DFT results

According to SevenNet-0 (machine-learned potential), a (1 1 0)-oriented tetragonal Sc5RhPd4 surface (P4/mmm) (film thickness 9.2 Å) has a surface energy γ of 1.02 J/m^2.

According to BLYP, a (11-20)-oriented trigonal V2CoNi2Si4 surface (P3m1) (film thickness 3.8 Å) (remark: doubtful: it includes the strain energy of another functional's geometry) has a surface energy γ of 1.26 J/m^2.

According to r2SCAN+SOC, a (1 1 0)-oriented tetragonal TaNb4CN4 surface (I4mm) (film thickness 8.8 Å) (remark: doubtful: it includes the strain energy of another functional's geometry) has a surface energy γ of 1.37 J/m^2.

According to DFT-r2SCAN, a (11-20)-oriented hexagonal CsCoF3 surface (P63/mmc) (film thickness 12.5 Å) (remark: doubtful: the cell isn't fully relaxed) has a surface energy γ of 0.19 J/m^2.

At the PET-OMat-S (machine-learned potential) level, a (1 1 0)-oriented tetragonal Ti5Pd surface (P4/mmm) (film thickness 8.2 Å) shows a surface energy γ of 1.56 J/m^2.

At the DFT-r2SCAN level, the (110) surface of Y2NiIn (P4/mmm) (7.2 Å film) shows a surface energy γ of 1.07 J/m^2.

According to SevenNet-l3i5 (machine-learned potential), a (11-20)-oriented rhombohedral Ba2Pt surface (R-3m) (film thickness 11.3 Å) has a surface energy γ of 0.31 J/m^2.

At the DFT-r2SCAN level, a (1 0 0)-oriented tetragonal LiBaBi surface (P4/nmm) (film thickness 12.4 Å) (remark: doubtful: it includes the strain energy of another functional's geometry) shows a surface energy γ of 0.57 J/m^2.

At the MS-B86bl level, a (1 1 0)-oriented tetragonal Mg2RhAu surface (P4/mmm) (film thickness 13.7 Å) (remark: doubtful: it includes the strain energy of another functional's geometry) shows a surface energy γ of 1.27 J/m^2.

At the mBEEF level, a (10-10)-oriented trigonal Mg4Rh2Ag3 surface (P-3m1) (film thickness 7.7 Å) (remark: doubtful: it includes the strain energy of another functional's geometry) shows a surface energy γ of 1.39 J/m^2.

According to DFT-PBEsol, a (1 0 0)-oriented orthorhombic ruthenium diboride surface (film thickness 18.5 Å) has a surface energy γ of 2.90 J/m^2.

According to DFT-HSE06, a (0 0 1)-oriented cubic Co5Se8 surface (F-43m) (film thickness 14.5 Å) (remark: doubtful: it includes the strain energy of another functional's geometry) has a surface energy γ of 0.35 J/m^2.